DFT results

With HSE06, we obtain for F_O in amorphous In-Ga-Zn-O (In:Ga:Zn = 2:1:3) (at an O site originally bonded to Zn at 1.98 Å, Zn at 2.08 Å, In at 2.17 Å, In at 2.22 Å) (remark: a learned potential made the glass; not checked against measurements; one site in one model) a Fermi level, counted upwards from the conduction band minimum, at which the ion takes two electrons and parts into a neutral O vacancy and a distant ion (charge +1) of 1.03 eV.